DFT results

thortveitite-type indium disilicate | GGA-PBEsol | mean distance d_avg of the 4 nearest atoms from the Si site 1.637 Å